[r2SCAN+rVV10 with HSE06 band edges] InAlSb2 (space group P-4m2, no. 115), Al-site vacancy (VAl) (remark: further charges may be stable): number of unpaired spins in charge state +1 = 0.00, number of unpaired spins in charge state -2 = 1, number of unpaired spins in charge state -3 = 0.00
[r2SCAN with HSE06 band edges] ZnWN2 (space group P63/mmc), N on W's site: number of unpaired spins in charge state -1 = 0.00, number of unpaired spins in charge state -2 = 1, number of unpaired spins in charge state -3 = 0.00
[r2SCAN with HSE06 band edges] MgZn2Se3 (space group Cc, no. 9), Li-on-Mg substitution (LiMg) (remark: further charges may be stable): number of unpaired spins in charge state 0 = 1, number of unpaired spins in charge state -1 = 0.00
[r2SCAN with HSE06 band edges] YBO2Se (space group Cmc2_1, no. 36), F-on-Se substitution (FSe) (remark: further charges may be stable): number of unpaired spins in charge state +1 = 0.00, number of unpaired spins in charge state 0 = 1
[r2SCAN+rVV10 with HSE06 band edges] Bi6WO12 (space group R-3, no. 148), Cl-on-O substitution (ClO), 18f site at (0.04, 0.17, 0.88) (remark: further charges may be stable): number of unpaired spins in charge state +1 = 0.00, number of unpaired spins in charge state 0 = 1
[r2SCAN with HSE06 band edges] Y2O2Te (space group I4/mmm, no. 139), Zr-on-Y substitution (ZrY) (remark: further charges may be stable): number of unpaired spins in charge state +1 = 0.00, number of unpaired spins in charge state 0 = 1
[r2SCAN with HSE06 band edges] diamond-cubic Ge (space group Fd-3m, no. 227), Ti substitutional (TiGe) (remark: further charges may be stable): number of unpaired spins in charge state 0 = 0.00, number of unpaired spins in charge state -1 = 1
[r2SCAN with HSE06 band edges] ferroelectric BaAl2O4, La-on-Ba substitution (LaBa), Wyckoff position 2a (0, 0, 0) (remark: further charges may be stable): number of unpaired spins in charge state +1 = 0.00, number of unpaired spins in charge state 0 = 1
[r2SCAN+rVV10 with HSE06 band edges] BiAl2Se4 (space group P4/nnc, no. 126), I-on-Se substitution (ISe): number of unpaired spins in charge state +1 = 0.00, number of unpaired spins in charge state 0 = 1, number of unpaired spins in charge state -1 = 0.00
[r2SCAN with HSE06 band edges] rock-salt CaO (space group Fm-3m, no. 225), Ce-on-Ca substitution (CeCa) (remark: further charges may be stable): number of unpaired spins in charge state +2 = 0.00, number of unpaired spins in charge state +1 = 1
[r2SCAN with HSE06 band edges] CuAlGeS4 (space group I-4, no. 82), Al antisite on the Ge site (AlGe) (remark: further charges may be stable): number of unpaired spins in charge state 0 = 1, number of unpaired spins in charge state -1 = 0.00
[r2SCAN with HSE06 band edges] chalcopyrite CuBS2, Cl-on-S substitution (ClS): number of unpaired spins in charge state +1 = 0.00, number of unpaired spins in charge state 0 = 1, number of unpaired spins in charge state -1 = 0.00
[r2SCAN+rVV10 with HSE06 band edges] BaCa5Te6 (space group C2/m, no. 12), Mn-on-Ca substitution (MnCa), 2d position, fractional coordinates 0, 0.5, 0.5: number of unpaired spins in charge state +1 = 4, number of unpaired spins in charge state 0 = 5
[r2SCAN with HSE06 band edges] Ba2Hf3O8 (space group C2/m), Ba vacancy: number of unpaired spins in charge state +4 = 0.00, number of unpaired spins in charge state +3 = 1, number of unpaired spins in charge state +2 = 0.00, number of unpaired spins in charge state -1 = 1, number of unpaired spins in charge state -2 = 0.00
[r2SCAN+rVV10 with HSE06 band edges] Sr2Si2Se5 (space group P2_1/c, no. 14), As-on-Se substitution (AsSe), crystallographic site 4e, x/a = 0.09, y/b = 0.08, z/c = 0.94: number of unpaired spins in charge state +1 = 0.00, number of unpaired spins in charge state 0 = 1, number of unpaired spins in charge state -1 = 0.00
[r2SCAN+rVV10 with HSE06 band edges] tellurantimony (Sb2Te3), Mo interstitial (Mo(i)) (remark: further charges may be stable): number of unpaired spins in charge state +2 = 2
[r2SCAN with HSE06 band edges] monoclinic ZrO2 (space group P21/c), interstitial Ta (remark: further charges may be stable): number of unpaired spins in charge state +5 = 0.00, number of unpaired spins in charge state +4 = 1, number of unpaired spins in charge state +2 = 1, number of unpaired spins in charge state +1 = 0.00
[r2SCAN with HSE06 band edges] tetragonal SiS2 (space group I-42d, no. 122), interstitial Si (Si(i)): number of unpaired spins in charge state +4 = 0.00, number of unpaired spins in charge state +3 = 1, number of unpaired spins in charge state +2 = 0.00, number of unpaired spins in charge state 0 = 0.00, number of unpaired spins in charge state -1 = 1, number of unpaired spins in charge state -2 = 0.00
[r2SCAN with HSE06 band edges] Cd2(SO4)(OH)2 (space group C2/c), interstitial O: number of unpaired spins in charge state +1 = 1, number of unpaired spins in charge state 0 = 0.00, number of unpaired spins in charge state -2 = 0.00
[r2SCAN with HSE06 band edges] Ba4Ti3O10 (space group Fmm2, no. 42), Ti-site vacancy (VTi), Wyckoff 8c, x = 0, y = 0.14, z = 0.49 (remark: further charges may be stable): number of unpaired spins in charge state +2 = 0.00, number of unpaired spins in charge state 0 = 0.00, number of unpaired spins in charge state -3 = 1, number of unpaired spins in charge state -4 = 0.00
[r2SCAN with HSE06 band edges] Hf3O3N2 (space group Cm), interstitial N: number of unpaired spins in charge state +3 = 0.00, number of unpaired spins in charge state +1 = 0.00, number of unpaired spins in charge state 0 = 1, number of unpaired spins in charge state -1 = 0.00, number of unpaired spins in charge state -3 = 0.00
[r2SCAN+rVV10 with HSE06 band edges] rock-salt RbH (space group Fm-3m), interstitial Cu: number of unpaired spins in charge state +3 = 0.00, number of unpaired spins in charge state +2 = 1, number of unpaired spins in charge state +1 = 0.00, number of unpaired spins in charge state 0 = 1
[r2SCAN with HSE06 band edges] fergusonite LaNbO4 (space group C2/c), Nb vacancy: number of unpaired spins in charge state +3 = 0.00, number of unpaired spins in charge state +2 = 1, number of unpaired spins in charge state +1 = 0.00, number of unpaired spins in charge state 0 = 1, number of unpaired spins in charge state -1 = 2, number of unpaired spins in charge state -5 = 0.00
[r2SCAN with HSE06 band edges] CuAu-I GaAlAs2, interstitial Al (Al(i)) (remark: further charges may be stable): number of unpaired spins in charge state +3 = 0.00, number of unpaired spins in charge state +2 = 1, number of unpaired spins in charge state +1 = 0.00